| crystal | case | theory | remark | result |
|---|---|---|---|---|
| bixbyite-structure In2O3(111) surface hydroxylated with 3.4 bridge-bonded OH per nm² | reaction O-H* + O-ZnEt* → (O)2Zn* + C2H6 (later ligand exchange; following O-H* + ZnEt2 → O-ZnEt* + C2H6; the grafted Zn is bonded to one O and one OH of the surface), 1.78 nm² slab cell | HSE06-D3(BJ)//r2SCAN+rVV10 | not checked against measurements; may be largely strain | net reaction energy to the desorbed, separated products 1.44 eV; ΔE_rxn (adsorbed products, before desorption) 1.13 eV; energy cost of desorbing the gaseous product from the surface 0.31 eV |
| splitting of surface-bound N2H4 into surface-bound NH2NH and one hydrogen adatom on the (001) face of beta-Mo2N terminated by molybdenum and nitrogen | - | optB88-vdW//rev-vdW-DF2 | not checked against measurements | ΔE of reaction with adsorbates at infinite separation -0.63 eV |
| formation of Mo((CH3)3CN)* and (CH3)3CN* from Mo((CH3)3CN)2* on the Mo(110) slab | - | RPBE//rev-vdW-DF2 | this method puts whole depositions too far uphill; a ligand is bound by another atom than usual; a bond is so stretched that an adsorbate may be little more than its pieces | ΔE of reaction with adsorbates at infinite separation -0.63 eV |
| amorphous Al2O3 with 7.2 OH per nm² | reaction [C2F3O2]* + Mo(CO)6 → [C2F3O2]Mo(CO)5* + CO at a full inhibitor layer of CF3COOH (bound by CF3COOH + OH* → C2O2F3* + H2O; 3.6 per nm²), 1.11 nm² cell | optB88-vdW//r2SCAN+rVV10 | not checked against measurements; one patch of a glass that a learned potential made; the slab has a lower form | adsorbed-product state energy with respect to the isolated reactants 0.29 eV |
| bare Ru(0001) slab | reaction CoCp(CO)2 → C7H4CoO2* + H* (by C-H scission; CoCp(CO)2 = dicarbonyl(cyclopentadienyl)cobalt) at a full inhibitor layer of butanethiol (bound by BuSH → C4H9S* + ½ H2; 5.7 per nm²), lateral cell area: 1.57 nm² | optB88-vdW//r2SCAN+rVV10 | not checked against measurements; the inhibitors move aside, over an unknown barrier | adsorbed-product state energy with respect to the isolated reactants 2.11 eV |
| the reaction NH* + O* → OH* + N* on Si-terminated NbSi2(10-12) | - | rev-vdW-DF2 | not checked against measurements; the surface itself rearranges | ΔE of reaction with adsorbates at infinite separation 0.83 eV |
| hydroxylated tetragonal SrTiO3(001), SrO-ended, with 3.3 OH that bridge two Sr and 3.3 lattice OH per nm² | etch step HBr(g) → Br (on 2 Sr) + H (on 1 O) (HBr splitting its H-Br bond, starting over Sr and O), 1.21 nm² cell | RPBE//r2SCAN+rVV10 | not checked against measurements; the surface is metastable, as it has a lower form | product energy with respect to the separated reactants -1.58 eV; E_product − E_reactants for the same dissociation (reactants separated, product the lowest in energy found and possibly bonded otherwise than written) -1.57 eV |
| Si(100) (2×1) reconstructed surface with every dimer atom capped by one H | reaction SnCl4 → SnCl3* + Cl* (opening one of the surface's Si-Si bonds), lateral cell area: 1.18 nm² | r2SCAN+rVV10 | not checked against measurements; other bonds change too | adsorbed-product state energy with respect to the isolated reactants -0.91 eV |
| low-cristobalite SiO2(101) carrying 4.9 single silanol (≡Si–OH) sites per nm² | etch step (*O)2SnF2 + HF(g) + H2O(g) → (*O)SnF3···*OH + H2O(g) (HF adding across the Sn-O back bond, with H2O as the proton's relay; once the site has reacted with 1 HF; Sn in place of the reacting Si atom; the site also has a dative bond to *OH), periodic slab with a lateral area of 1.63 nm² | rev-vdW-DF2//r2SCAN+rVV10 | not checked against measurements; the product is barely a minimum | reaction energy before product desorption (relative to isolated reactants) -1.20 eV; energy required to desorb the volatile reaction product 0.48 eV |
| the reaction Al(CH3CH(CH2)CH3)3* + ScI3* → Al(CH3CH(CH2)CH3)3I* + ScI2* on Al/Sc-terminated Al3Sc(111) | - | r2SCAN+rVV10//rev-vdW-DF2 | this method puts whole depositions too far uphill; an adsorbate has partly split | ΔE of reaction with adsorbates at infinite separation 1.08 eV |
| organosilicate glass (SiCOH) with CH3/Si = 1/3 (Si30C10O55H30 model) | reaction Si-CH3 + HCl → Si-Cl + CH4 of one molecule with one Si-CH3 bond, mean from a sample of 3 typical bonds | r2SCAN on r2SCAN+rVV10 geometries | the same calculation in r2SCAN+rVV10 missed its lab check on reaction energies; the glass is a bond-switching model | net reaction energy (zero at infinitely separated molecule and glass, byproduct evolved as free gas, exothermic negative) -1.01 eV |
| AlClI(a) → AlCl(a) + I(a) on NiAl(110)-Al/Ni | - | r2SCAN+rVV10//rev-vdW-DF2 | this method puts whole depositions too far uphill | ΔE of reaction with adsorbates at infinite separation -0.27 eV |
| SiICH3* → SiCH3* + I* on the Si-terminated tetragonal MoSi2(112) surface | - | optB88-vdW//rev-vdW-DF2 | not checked against measurements; the surface itself rearranges | ΔE of reaction with adsorbates at infinite separation -0.23 eV |
| clean amorphous HfO2 | reaction HfCl4 → HfCl3* + Cl* at a full inhibitor layer of (dimethylamino)trimethylsilane (bound by SiMe3(NMe2) → SiC3H9* + C2H6N*; 0.8 per nm²), lateral cell area: 1.19 nm² | optB88-vdW//r2SCAN+rVV10 | not checked against measurements; one patch of a glass that a learned potential made | adsorbed-product state energy with respect to the isolated reactants -3.11 eV |
| AlN(0001) with 3/4 ML NH2 and 1/4 ML NH3 on the top-layer Al atoms | reaction N-H* + Ru(EtCp)(NC4H4) → N-Ru(EtCp)* + pyrrole (Ru(EtCp)(NC4H4) = (ethylcyclopentadienyl)(pyrrolyl)ruthenium), lateral cell area: 1.00 nm² | rev-vdW-DF2//r2SCAN+rVV10 | not checked against measurements; other bonds change too; the polar slab has an unscreened field | adsorbed-product state energy with respect to the isolated reactants 0.78 eV; E(separated products) − E(separated reactants) 1.30 eV; reaction energy for desorption of the gaseous product 0.51 eV |
| bare WC(0001), ending in W | reaction MoOCl4 → MoOCl3* + Cl*, lateral cell area: 0.88 nm² | RPBE//r2SCAN+rVV10 | not checked against measurements | adsorbed-product state energy with respect to the isolated reactants -3.85 eV |